Calculated properties

1. MgTiAuPd (F-43m): PET-MAD-S 1.6 (machine-learned potential) mean atomic volume 16 Å³/atom
2. FeAu5 (Cmmm, orthorhombic), using the PdAu5 cell parameters: GGA-PBEsol density of electronic states g(E) within roughly 0.2 eV on either side of the Fermi level 0.888 states/eV per atom, near-E_F spin polarization -68.76 %, maximum local spin moment 3.178 μB
3. NbGaF6 (P312, trigonal), +0.8% equibiaxial strain in (0001): GGA-PBEsol calculated minimum vertical band gap 3.332 eV
4. Cu2HfP2 (P-3m1, trigonal): DFT-LDA calculated bandgap 0.0 eV